DFT results

compound  space group  method  result
chromium vanadium oxide (CrVO₃)  No. 1  r2SCAN+U  electrons per atom (filled shells, Cr 3d) 4.1; band centre from the valence band top (filled shells, Cr 3d) -3.14 eV; electrons per atom (filled shells, V 3d) 3.1; band centre from the valence band top (filled shells, V 3d) -2.48 eV; electrons per atom (filled shells, O 2p) 5.0; band centre from the valence band top (filled shells, O 2p) -4.63 eV
ScRuAl₂ intermetallic  No. 11  r²SCAN  elastic constant (C11) 224 GPa; elastic constant (C12) 103 GPa; elastic constant (C13) 71.2 GPa; elastic constant (C22) 135 GPa; elastic constant (C23) 92.2 GPa; elastic constant (C33) 199 GPa
Ti4Nb2Al3C3  C2/c  r²SCAN  electrons per atom (filled shells, Ti 3d) 2.8; band centre from the Fermi level (filled shells, Ti 3d) -2.29 eV; electrons per atom (filled shells, Nb 4d) 4.1; band centre from the Fermi level (filled shells, Nb 4d) -2.93 eV; electrons per atom (filled shells, Al 3p) 2.3; band centre from the Fermi level (filled shells, Al 3p) -2.66 eV
SrRhPdBi₂ intermetallic  No. 11  r2SCAN+rVV10  electrons per atom (filled shells, Bi 6p) 3.5; band centre from the Fermi level (filled shells, Bi 6p) -3.29 eV
cesium potassium titanium fluoride (CsK₂TiF₆)  No. 14  r2SCAN+U  site moments (Ti) 0.72 μB
NaMgNpBr6  P-31c  r2SCAN+rVV10 shifted to the HSE06 gap  refractive index at long wavelengths 1.78; electronic permittivity 3.18; refractive index at 589 nm 1.81; birefringence at long wavelengths 0.045; birefringence at 589 nm 0.051; Abbe number 36
Mg₈Pt₂Au intermetallic  No. 12  r²SCAN  interband ε2 (0.5 eV) 75; interband ε2 (0.75 eV) 49; interband ε2 (1 eV) 32; interband ε2 (1.25 eV) 29; interband ε2 (1.5 eV) 21; interband ε2 (2 eV) 15
FeIr₃Al₂ intermetallic  No. 123  r²SCAN  bulk modulus 252 GPa